SiN2S2O8F6 (space group C2/m, No. 12) was studied in the Bethe-Salpeter equation for an X-ray absorption spectrum (on r²SCAN's bands), where its BSE absorption cross-section at the first N K-edge peak equals 15.52 Mb. ZnAlNOF6 (space group Ima2, No. 46) was studied in the Bethe-Salpeter equation for an X-ray absorption spectrum (on r²SCAN's bands), where its BSE absorption cross-section at the first N K-edge peak equals 12.64 Mb. Within the Bethe-Salpeter equation for an X-ray absorption spectrum (on r²SCAN's bands), LiBeAl3(NO2)F13 (space group R3m) is found to have a BSE absorption cross-section at the first N K-edge peak of 15.54 Mb. Within the Bethe-Salpeter equation for an X-ray absorption spectrum (on r²SCAN's bands), (NO)(BF4) (space group P212121) (element: N) is found to have a BSE absorption cross-section at the first N K-edge peak of 17.24 Mb. Within the Bethe-Salpeter equation for an X-ray absorption spectrum (on r²SCAN's bands), tetrafluoroammonium tetrafluoroborate (space group P-43m, No. 215) is found to have a BSE absorption cross-section at the first N K-edge peak of 30.59 Mb. Within the Bethe-Salpeter equation for an X-ray absorption spectrum (on r²SCAN's bands), ZnN2O2F4 (space group P2_1/c, No. 14) is found to have a BSE absorption cross-section at the first N K-edge peak of 9.62 Mb. Within the Bethe-Salpeter equation for an X-ray absorption spectrum (on r²SCAN's bands), RbZn2N2O2F7 (space group C2/m, No. 12) is found to have a BSE absorption cross-section at the first N K-edge peak of 17.01 Mb. Within the Bethe-Salpeter equation for an X-ray absorption spectrum (on r²SCAN's bands), Si6O9N2 (space group R-3c, No. 167) (element: N) is found to have a BSE absorption cross-section at the first N K-edge peak of 3.77 Mb.